Simulation summary

Compound	Symmetry	Functional	Remark	Poisson's ratio νH in the Hill approximation	Polycrystalline P-wave velocity [km s⁻¹]	Aggregate shear-wave velocity VS [km s⁻¹]	ΘD (elastic) [K]
cubic RuMoV₂	#225	r²SCAN	-	0.295	6.856	3.697	512.1
monoclinic Al₄Fe₆MnHf	#12	r²SCAN	doubtful: it relaxed to a cell whose proportions differ from the given one's by over 8%	0.269	5.299	2.981	417.4